Calculated properties

WC (P-6m2), dissolved Bi, rich limits set by the pure elements or spontaneous vacancies, ignoring other compounds | optB86b-vdW on r2SCAN geometries (remark: the same calculation in r2SCAN missed its lab check) | W-rich equilibrium activation enthalpy of diffusion via V_W, with its most stable site as the zero of energy 9.73 eV | activation energy for C-vacancy-mediated diffusion at equilibrium under W-rich conditions, referenced to the most stable site 8.63 eV | activation energy for W-vacancy-mediated diffusion at equilibrium under C-rich conditions, referenced to the most stable site 9.23 eV | C-rich equilibrium activation enthalpy of diffusion via V_C, with its most stable site as the zero of energy 10.10 eV
W₂C (P3̄1m, no. 162), Bi impurity, chemical-potential range limited by precipitation of the pure elements or by vacancies forming spontaneously, without other compounds as competing phases | r2SCAN (remark: this method missed its lab check; this route is in doubt) | W-rich equilibrium activation enthalpy of diffusion via V_W, with its most stable site as the zero of energy 3.28 eV | activation energy for W-vacancy-mediated diffusion at equilibrium under C-rich conditions, referenced to the most stable site 3.24 eV